Calculated properties

Compound, Case, Method, Remark, IR intensity per cell with the field normal to the surface [km/mol]
α-cristobalite SiO2(101) with 4.9 single silanols per nm², "band of the C-H stretch of CH3 bonded to N (the lower in wavenumber of 2 such; 4 modes per cell) at the reacting site after the step O-SiMe3* + Sn(NMe2)4 → O-Sn(NMe2)3* + SiMe3(NMe2) (earlier: SiMe3(NMe2) binds at O-H and loses NMe2 as HNMe2), 1.6 nm² cell", rev-vdW-DF2, not checked against measurements; the product may have lower forms, 110